First-principles data

DFT-r2SCAN gives MoP2 (molybdenum diphosphide) (Cmc21) (shear strain of +3% between the [100] and [010] directions) a N(E) within ~0.2 eV of EF of 0.160 states/eV per atom, a ΔE vs. the undeformed cell of 5.233 meV atom⁻¹ and a τ of 3.784 GPa.

DFT (LDA) predicts that VTiSiGe (Pmm2) ((001) biaxial strain, ε = +1.2%) has a N(E) within ~0.2 eV of EF of 0.650 states/eV per atom.

r2SCAN+rVV10 gives Al3LuLa2O9 (P-3m1) a me* of 0.52 m₀.

GW (G₀W₀@PBE) gives cubic calcium zirconium trioxide (Pm-3m) (under an applied pressure of 3 GPa) a computed electronic band gap of 5.08 eV.

DFT-HSE06 gives zinc-blende indium monophosphide (F-43m) (under uniaxial strain of +2% in the [111] direction, other dimensions fixed) a computed minimum direct band gap of 1.107 eV. In the lab, unstrained InP (zincblende, F-43m) shows a band gap of 1.34 eV (300 K).

DFT-PBE gives Ti2TaAl3 (Pmmm) a cell volume per atom of 16.5 Å³ per atom.

PBE+D3(BJ) gives Cd3Se2Te (P-3m1) a bulk modulus of 62 GPa.

DFT-PBE predicts that Fe4NaAs12 (Im-3) has a net magnetization of 0.17 μB per atom.